DFT results

Task: estimate the r2SCAN result for CoTi2V2 (I4/mmm).
Answer: D_calc 6.12 g/cc, energy above the lowest-energy combination of other phases 18 meV per atom, cohesive energy (E_coh) 4.84 eV per atom and density of states at the Fermi energy 1.08 per eV per atom

Task: estimate the r2SCAN result for Al4Au4Er3 (Immm).
Answer: D_calc 10.76 g/cc, energy above the lowest-energy combination of other phases -9 meV per atom and density of states at the Fermi energy 0.46 per eV per atom

Q: What does PBEsol give for palladium metaarsenate (P-31m)?
A: The D_calc is 6.18 g/cc.

Task: estimate the LDA result for Zr48CrSi15 (P1).
Answer: D_calc 6.46 g/cc, energy above the lowest-energy combination of other phases 37 meV per atom and density of states at the Fermi energy 0.99 per eV per atom

Q: What does r2SCAN give for BaGd2O5Zn (Pnma)?
A: The D_calc is 7.71 g/cc, the energy above the lowest-energy combination of other phases is -1 meV per atom and the cohesive energy (E_coh) is 5.95 eV per atom.

Task: estimate the r²SCAN+rVV10 result for NZn2Zr4 (Fd-3m).
Answer: D_calc 7.09 g/cc, energy above the lowest-energy combination of other phases 27 meV per atom, cohesive energy (E_coh) 5.39 eV per atom and density of states at the Fermi energy 0.73 per eV per atom

Q: What does r2SCAN give for Mg2N4Si (P-4)?
A: The D_calc is 2.57 g/cc and the cohesive energy (E_coh) is 4.28 eV per atom.

Task: estimate the r2SCAN result for Hf2IrNZr (Cmcm).
Answer: D_calc 13.19 g/cc, energy above the lowest-energy combination of other phases 9 meV per atom, cohesive energy (E_coh) 7.40 eV per atom and density of states at the Fermi energy 0.43 per eV per atom

Q: What does r²SCAN+rVV10 give for BaLi2O7Ta2 (I4/mmm)?
A: The D_calc is 7.29 g/cc, the energy above the lowest-energy combination of other phases is 11 meV per atom and the cohesive energy (E_coh) is 6.58 eV per atom.

Q: What does r2SCAN give for Cs2In4O7 (P-31m)?
A: The D_calc is 6.55 g/cc, the energy above the lowest-energy combination of other phases is 21 meV per atom and the cohesive energy (E_coh) is 4.11 eV per atom.

Task: estimate the r²SCAN+rVV10 result for BaSm2O4 (Pnma).
Answer: D_calc 7.25 g/cc and energy above the lowest-energy combination of other phases -39 meV per atom

Task: estimate the r2SCAN result for As2MgNi5 (Immm).
Answer: D_calc 7.37 g/cc, energy above the lowest-energy combination of other phases 41 meV per atom, cohesive energy (E_coh) 4.09 eV per atom and density of states at the Fermi energy 0.59 per eV per atom

Task: estimate the r²SCAN+rVV10 result for HgY (Pm-3m).
Answer: D_calc 9.60 g/cc, energy above the lowest-energy combination of other phases -51 meV per atom, cohesive energy (E_coh) 3.16 eV per atom and density of states at the Fermi energy 0.68 per eV per atom

Q: What does r2SCAN give for Fe7Co4Ga (P4/mmm)?
A: The D_calc is 8.36 g/cc, the energy above the lowest-energy combination of other phases is 20 meV per atom, the cohesive energy (E_coh) is 4.70 eV per atom and the density of states at the Fermi energy is 0.35 per eV per atom.

Q: What does r²SCAN+rVV10 give for beta-chromium arsenate?
A: The D_calc is 4.79 g/cc, the energy above the lowest-energy combination of other phases is 38 meV per atom and the cohesive energy (E_coh) is 4.86 eV per atom.

Task: estimate the r2SCAN result for iron triantimonide skutterudite.
Answer: D_calc 7.18 g/cc, energy above the lowest-energy combination of other phases 49 meV per atom, cohesive energy (E_coh) 3.03 eV per atom and density of states at the Fermi energy 0.16 per eV per atom